Calculated properties

With DFT-PBEsol, we obtain for C_B in T2-V5B2Si (25% C doping) a density of states within about 0.4 eV of the Fermi level of 0.390 states/eV per atom.